Simulation summary

According to DFT (PBEsol), the (10-10) surface plane of Pt-Cu-Ga compound PtCu4Ga in P-3m1, #164 (7.2-Å-thick slab) has a surface energy of 1.2 J/m2.

At the DFT (PBEsol) level, the (1 1 0) surface plane of Ti3SiO in Cmcm, #63 (6.0-Å-thick slab) shows a surface energy of 2.3 J/m2.